Calculated properties

r2SCAN run on TaNi3Zn2 in P4/mmm finished: hyperbolic window width = 0.00 eV, interband ε2 averaged over 800–2500 nm = 39
r2SCAN run on SrNi₂Si₂ in Fddd finished: hyperbolic window width = 0.00 eV, interband ε2 averaged over 800–2500 nm = 34
r2SCAN run on ZrPd4As2 in P42/mnm finished: hyperbolic window width = 0.00 eV, interband ε2 averaged over 800–2500 nm = 36
r2SCAN run on ZnInGa₄ in C2/m finished: hyperbolic window width = 0.00 eV, interband ε2 averaged over 800–2500 nm = 104
r2SCAN run on La₂CuGa₃ in P6̄m2 finished: hyperbolic window width = 0.00 eV, interband ε2 averaged over 800–2500 nm = 34
r2SCAN run on Ti₃Nb in I4/mmm finished: hyperbolic window width = 0.00 eV, interband ε2 averaged over 800–2500 nm = 51
r2SCAN run on Y₂PtCu₃Ge₄ in P4̄m2 finished: hyperbolic window width = 0.00 eV, interband ε2 averaged over 800–2500 nm = 35
r2SCAN+rVV10 run on La₂AsTe in R3̄m finished: hyperbolic window width = 0.00 eV, interband ε2 averaged over 800–2500 nm = 4.6
r2SCAN run on Ca₂Mg₁₅In₂ in R3̄m finished: hyperbolic window width = 0.00 eV, interband ε2 averaged over 800–2500 nm = 70
r2SCAN run on MnAgZn₄ in P4/mmm finished: hyperbolic window width = 0.00 eV, interband ε2 averaged over 800–2500 nm = 38
r2SCAN run on La₈Zn₂In in C2/m finished: hyperbolic window width = 0.00 eV, interband ε2 averaged over 800–2500 nm = 55
r2SCAN run on NdGa2Al2 in I4/mmm finished: hyperbolic window width = 0.00 eV, interband ε2 averaged over 800–2500 nm = 35
r2SCAN run on YCu₂In₃ in P6/mmm finished: hyperbolic window width = 0.00 eV, interband ε2 averaged over 800–2500 nm = 33
r2SCAN run on TaNb₂Mn in I4/mmm finished: hyperbolic window width = 0.00 eV, interband ε2 averaged over 800–2500 nm = 39
r2SCAN run on In5Bi in Cmmm finished: hyperbolic window width = 0.00 eV, interband ε2 averaged over 800–2500 nm = 80
r2SCAN run on Hf2S3 in R-3 finished: hyperbolic window width = 0.07 eV, interband ε2 averaged over 800–2500 nm = 17